| Compound | Space group | Theory | Remark | Energy of mixing from HfNbSe2Te2 and HfNbS2Te2 in the Cm structure [meV/atom] |
|---|---|---|---|---|
| Hf2Nb2SeS3Te4 | P1 | MACE-MPA-0 (machine-learned potential) | doubtful: it includes the strain energy of another functional's geometry | 2.257 |